Simulation summary

Q: What does r²SCANh give for Al18AsN17 (Fmm2)?
A: The ΔHf is -1.48 eV atom⁻¹.

Q: What does PBEsol give for CsLaIr4Ge4 (P4/nmm)?
A: The bulk modulus B is 58 GPa.